| compound | symmetry | system | theory | remark | result |
|---|---|---|---|---|---|
| non-crystalline InGaZnO4 formed by cooling at 270 kelvin per picosecond | - | O atom (of a hydroxyl; neighbours Ga at 1.91 Å (which has 4 O), In at 2.24 Å (5 O), Zn at 2.33 Å (5 O); H at 0.973 Å; 0.97 Å from the defect) at interstitial H (charge -1; as a hydroxyl; nearest metals Ga at 2.5 Å, Zn at 2.6 Å, Ga at 2.6 Å, In at 2.8 Å and Ga at 3.0 Å) | r²SCAN ΔSCF | a learned potential made the glass; metals trap two of the electrons, and in HSE06 such forms are almost never as stable as charge +1; includes a lasting rearrangement of the glass; without the cell's charged background, about 0.2 eV higher per unit of positive charge | O 1s chemical shift in binding energy, referenced to the average of all O sites in the defect-free film 1.96 eV |
| non-crystalline Al2O3 on top of a single MoS2 monolayer | - | O atom (bonded to 2 Al at 1.71 to 1.87 Å with an angle of 90°; 0.0 Å from the defect's centre; 1.3 Å into the amorphous Al2O3 from the interface) at an O dangling bond (backed by one Al) (charge -1; 1.3 Å into the amorphous Al2O3 from the interface) in a stack | PBEsol ΔSCF on HSE06+D3(BJ) geometries | atoms' shifts narrowly missed their lab check; one small model of the interface | O 1s binding energy shift relative to the average inside the defect-free amorphous Al2O3 -2.39 eV; O 1s binding energy shift due to initial-state effects, relative to the line averaged over the interior of the amorphous Al2O3 before the defect is introduced -1.71 eV; O 1s final-state shift, referenced to the mean peak position in the interior of the pristine amorphous Al2O3 -0.68 eV |
| monoclinic HfO2 | P21/c | O vacancy paired with a La-for-Hf substitution (VO–LaHf), charge +1, on the O site with 3 Hf at 2.04 to 2.14 Å, atom: O with 2 Hf at 1.99 to 2.09 Å and 1 La at 2.21 Å, 2.2 Å from the defect | HSE06 ΔSCF on r²SCAN geometries | such values missed their lab check | O 1s core-level shift relative to the same site in the perfect crystal -0.20 eV; O 1s core-level shift with respect to the site-averaged pristine bulk value -0.45 eV |
| hexagonal La2O3 with a bare (0001) surface | - | surface O atom (bonded to 4 La; 1.1 Å below the adsorbate-free surface's top heavy atom) beside reacted acetic acid (split into C2H3O2 (on La) and H (on O)), adsorbate coverage of 0.83 per nm² | r²SCAN ΔSCF on r²SCAN+rVV10 geometries | its lab check passed, but had no case like this; the substrate's O line converged slowly; other products may be lower; a little less sure, as it converged slowly | O 1s relative binding energy (substrate line set to zero) -0.21 eV; O 1s XPS shift due to final-state effects, measured from the substrate's own peak 0.15 eV |
| non-crystalline In–Ga–Zn oxide with [In]:[Ga]:[Zn] = 1:4:1 | - | O atom (neighbours Ga at 1.83 Å (which has 4 O), Zn at 1.95 Å (4 O), Ga at 1.96 Å (3 O); 2.96 Å from the defect) at an O vacancy holding one H (charge -1; as H on metal; the missing O was bonded to 1 In and 2 Ga; nearest metals Ga at 1.5 Å, In at 1.6 Å, Ga at 2.3 Å, Ga at 3.3 Å and Zn at 3.6 Å) | LAK ΔSCF on r²SCAN geometries | not checked against measurements; a learned potential made the glass; metals trap two of the electrons, and in HSE06 such forms are almost never as stable as charge +1; without the cell's charged background, about 0.2 eV higher per unit of positive charge | O 1s chemical shift in binding energy, referenced to the average of all O sites in the defect-free film 0.27 eV |
| NiSi(010) (clean surface, Pnma indexing, b = shortest axis) | - | O atom (in OS; bonded to S, and to Si of the surface) of reacted SOCl2 (split into OS (on Ni and Si) and 2 × Cl (on Si)), adsorbate coverage of 0.89 per nm² | r²SCAN ΔSCF on r²SCAN+rVV10 geometries | not checked against measurements; the thin slab distorts; the surface is metastable, as it has a lower form; other products may be lower | O 1s binding energy shift relative to O bonded to S in gas-phase SOCl2 (work function of the adsorbate-free surface added) -3.48 eV; initial-state component of the O 1s binding energy shift with respect to O bound to S in gaseous SOCl2, vacuum-referenced by adding the adsorbate-free surface's work function -0.50 eV; O 1s BE shift due to final-state effects, referenced to O bound to S in SOCl2 vapor (WF of the adsorbate-free surface added to the BE) -2.98 eV |
| Ga2O3 (amorphous) | - | O atom (neighbours Ga at 1.85 Å (which has 4 O), Ga at 1.90 Å (5 O), Ga at 1.99 Å (4 O); H at 2.21 Å; 2.22 Å from the defect) at interstitial H (charge -1; as H on metal; nearest metals Ga at 1.6 Å, Ga at 1.7 Å, Ga at 2.5 Å, Ga at 2.6 Å and Ga at 3.2 Å) | r²SCAN ΔSCF | not checked against measurements; a learned potential made the glass; usually not the lowest form at this charge; without the cell's charged background, about 0.2 eV higher per unit of positive charge | O 1s chemical shift in binding energy, referenced to the average of all O sites in the defect-free film -0.29 eV |
| alpha-Al2O3 | - | Pt-for-Al substitution (PtAl), charge -3, atom: O with 3 Al at 1.78 to 1.88 Å, 1 Pt at 1.96 Å and 1 O at 2.23 Å, 2.0 Å from the defect | HSE06 ΔSCF on r²SCAN geometries | such values missed their lab check | O 1s core-electron binding energy shift (ΔCEBE) relative to the pristine lattice -1.63 eV |
| bare Ir(111) | - | O atom (bonded to C, and to Ir of the surface) of intact adsorbed COS, coverage 0.98 per nm² | PBEsol ΔSCF on r²SCAN+rVV10 geometries | not checked against measurements; at best metastable, as a reacted form is lower | O 1s binding energy shift relative to O bonded to C in gas-phase COS (work function of the adsorbate-free surface added) -3.28 eV |
| film of HfO2 on SiO2-covered Si(001) | - | O atom (bonded to 2 Si at 1.64 Å with an angle of 134°; 3.1 Å from the defect's centre; 0.8 Å into the amorphous SiO2 from the Si/SiO2 interface at the channel's upper face) at interstitial H (charge -1; 2.2 Å into the amorphous SiO2 from the Si/SiO2 interface at the channel's upper face) in a stack | PBEsol ΔSCF on HSE06 geometries | atoms' shifts narrowly missed their lab check; one small model of the interface; includes a wider rearrangement of the stack | E_B(O 1s, with defect) − E_B(O 1s, same atom without defect) 0.04 eV; initial-state term of ΔE_B(O 1s) relative to the same atom in the defect-free model 0.05 eV; final-state contribution to the O 1s core-level shift relative to the same atom without the defect -0.01 eV |
| amorphous In-Ga-Zn oxide (In:Ga:Zn = 3:1:1) | - | O atom (neighbours Ga at 1.84 Å (which has 3 O), Ga at 2.02 Å (5 O), In at 2.05 Å (5 O); 2.91 Å from the defect) at an O vacancy holding one H (charge -1; as H on metal; the missing O was bonded to 2 In and 1 Ga; nearest metals Ga at 1.9 Å, In at 2.2 Å, In at 2.5 Å, In at 3.5 Å and In at 3.7 Å) | r²SCAN ΔSCF | not checked against measurements; a learned potential made the glass; it may ionize in a larger cell; metals trap two of the electrons, and in HSE06 such forms are almost never as stable as charge +1; without the cell's charged background, about 0.2 eV higher per unit of positive charge | O 1s chemical shift in binding energy, referenced to the average of all O sites in the defect-free film -0.25 eV |
| SiO2-covered Si(111) | - | O atom (bonded to 2 Si at 1.61 to 1.65 Å with an angle of 152°; 4.2 Å from the defect's centre; 0.9 Å into the amorphous SiO2 from the interface) at interstitial H (charge -1; 0.6 Å into the amorphous SiO2 from the interface) in a stack | HSE06 ΔSCF | atoms' shifts narrowly missed their lab check; one small model of the interface; a lower structure may be missing | O 1s binding energy shift relative to the average inside the defect-free amorphous SiO2 -1.39 eV |